[DFT-PBEsol] ordered W0.5Mo0.5S0.25Se1.75 (space group P3m1), +0.5% biaxial strain in the (0001) plane: m_h* (harmonic average over directions) = 1.087 m0
[DFT (LDA)] PtZn2O4 (space group Imma), Imma order with 62% unlike pairs: average volume per atom = 10.6 Å³ per atom
[DFT (r2SCAN)] ordered Sn3Al0.5Ga0.5N (space group Amm2): density ρ = 6.772 g/cc, mean nearest-neighbour (NN) spacing = 2.522 Å, a-axis lattice constant = 9.934 Å, unit-cell parameter b = 3.250 Å, c = 12.71 Å, mean bond length between the Sn site and its 2 nearest neighbours = 2.421 Å
[DFT-PBEsol] strontium orthostannate (space group Cmce): average volume per atom = 14.8 Å³ per atom
[HSE06+D3(BJ)] C22H12N2O2S (space group P-1): calculated lowest direct band-gap energy E_dir = 1.570 eV
[hybrid DFT (HSE06)] pyrite-type SnO2 (space group Pa-3), +3.38% shear strain between [110] and [001]: average electron effective mass = 0.19 m0; vs experiment: unstrained SnO2 (P42/mnm): electron mass = 0.3 m_e (density-of-states)
[DFT (r2SCAN)] Si5Se6 (space group C2/m): heat of formation = 0.01 eV per atom
[DFT (r2SCAN)] Mn5Te4 (space group I4/m), no spin: average volume per atom = 18.0 Å³ per atom
[PET-OMat-S (machine-learned potential)] Sn4AuPt3Ba2 (space group P-4m2): average volume per atom = 25.4 Å³ per atom
[HSEsol] V8Cr (space group I4/mmm): calculated band-gap energy = 0.00 eV
[hybrid DFT (HSE06)] ZnCaSSe (space group P6_3mc): calculated lowest direct band-gap energy E_dir = 2.588 eV, m_h* (harmonic average over directions) = 0.506 m0
[DFT (r2SCAN)] ordered La2S0.5Se2.5 (space group Immm): density ρ = 5.174 g/cc, mean nearest-neighbour (NN) spacing = 2.969 Å, a-axis lattice constant = 4.360 Å, unit-cell parameter b = 8.118 Å, c = 17.82 Å, mean bond length between the La site and its 6 nearest neighbours = 3.003 Å